First-principles data

| formula | symmetry | case | theory | remark | result |
|---|---|---|---|---|---|
| gas-phase dissociation [(InCl3)2]⁻ → InCl3⁻ + InCl3 | - | - | ωB97M-V//ωB97X-D3(BJ) | not checked against measurements | D(0 K) 1.66 eV |
| gas-phase formation of Al(C2H5)2(SiH3) and C2H6 from Al(C2H5)3 and SiH4 by silylation | - | - | transition-state theory with Eckart tunneling on ωB97M-V//ωB97X-D3(BJ) | not checked against measurements | log10 of the reaction efficiency k/k_coll at 100 °C in the high-pressure limit -20.7; log10 of the reaction efficiency k/k_coll at 200 °C in the high-pressure limit -17.2; log10 of the reaction efficiency k/k_coll at 300 °C in the high-pressure limit -14.9; log10 of the reaction efficiency k/k_coll at 400 °C in the high-pressure limit -13.2 |
| Si(110), with one H on each top Si atom | - | etch step (*Si)(*SiH)2SiH + CF2(g) → (*Si)(*SiH)SiH-CF2-*SiH (CF2 inserting into the Si-Si chain bond), 1.25 nm² cell | r²SCAN+rVV10 | - | length of the new Si-C bond in the product (shorter of two) 1.91 Å; length of the new Si-C bond in the product (longer of two) 1.92 Å |
| CuAl2 | I4/mcm | substrate-free layer, 1.12 nm thick, parallel to the (101) plane, 18 atomic layers thick, Al surface and Cu subsurface layers on each side, 0.34 Å apart before relaxation | PBEsol on rescaled r²SCAN geometries | not checked against measurements; partly reconstructed from the ideal cut | energy ΔE above the bulk crystalline phase (T = 0 K) 0.213 eV atom⁻¹; (E − E_bulk)/A at 0 K (A the nominal surface area) 1.33 J m⁻² |
| bare monoclinic HfO2(001) | - | C atom (bonded to H and 2 C) of intact adsorbed acetylacetone (enol), coverage 0.95 per nm² | r²SCAN+rVV10 | the surface is metastable, as it has a lower form; at best metastable, as a reacted form is lower; a bond of the surface opens | r(C-H) 1.08 angstrom; shortest C–C bond 1.34 angstrom; largest bonded C–C distance 1.49 angstrom; height relative to the topmost heavy atom of the surface before adsorption 2.1 angstrom |
| NH3 + Si(NH2)3(NHSiH3) → SiH3(NH2) + Si(NH2)4 (in water) | - | un-ionized molecules at 1 M in pure water, without explicit solvation | LC-ωPBE-D3(BJ)/SMD//B3LYP-D4 | checked against only a few measurements | reaction Gibbs energy Δ_rG at 25 °C 12.8 kJ/mol |
| the gas-phase dissociative electron attachment e⁻ + SbH2(NH2) → SbH(NH2) + H⁻ | - | - | CCSD(T)//ωB97X-D3(BJ) | not checked against measurements | E_th (thermochemical, 0 K) 1.98 eV |
| c-BN | - | Cl_N defect, in the q = +2 charge state | hybrid DFT (HSE06) | from a small supercell, whose images affect the defect strongly | Cl–B distance to the 4 nearest B neighbors 1.84 angstrom; Cl–B stretching force constant for the 4 nearest B neighbors 6.6 eV/Å² |
| amorphous In-Ga mixed oxide with a molar In-to-Ga ratio of 3:1 | - | O atom (bonded to 4 In; 3.80 Å from the defect) at interstitial H (charge +1; as a hydroxyl; nearest metals In at 2.7 Å, In at 2.8 Å, In at 2.8 Å, In at 3.0 Å and In at 3.0 Å) | DFT (r2SCAN) | not checked against measurements; a learned potential made the glass; includes a lasting rearrangement of the glass; without the cell's charged background, about 0.2 eV higher per unit of positive charge; with the core hole its sign may differ | O 1s binding energy shift in the initial-state approximation, relative to the O mean in the pristine film 0.05 eV; defect-induced initial-state shift in the O 1s binding energy of the same atom 0.27 eV |
| gas-phase ion-pair formation e⁻ + Se(tBu)Cl → SeCl⁻ + tBu⁺ + e⁻ | - | - | ωB97M-V//ωB97X-D3(BJ) | not checked against measurements | E_th (thermochemical, 0 K) 6.73 eV |
| single Cu adatom at an A-type step on Cu(111) with 50% W in the edge row, at every other site | - | - | transition-state theory on PBEsol | the same calculation in r2SCAN+rVV10 missed its lab check on barriers; the added element's arrangement is assumed; the prefactor is assumed, and may be tenfold off | Γ_ex per path for step descent at 25 °C 1.2e+10 s⁻¹; Γ_ex per path for step descent at 100 °C 3.5e+10 s⁻¹ |
| 12-cation-layer α-Al2O3(10-10) slab (corundum, R-3c) in vacuum | - | indices for (a, b, c) = (4.8, 4.8, 13.0) Å, 6 H2O(ads) per 62 Å² on each side | LDA on r²SCAN+rVV10 geometries | not checked against measurements | relative energy (bulk R-3c corundum plus free H2O at 0 K taken as zero) -131.2 meV per cation |